DFT results

r2SCAN+SOC run on B2 PdCu (Pm-3m), Sb substituting for Pd, 1 in 16 (remark: doubtful) finished: density of states N(E) averaged over approximately EF ± 0.4 eV = 0.473 states/eV per atom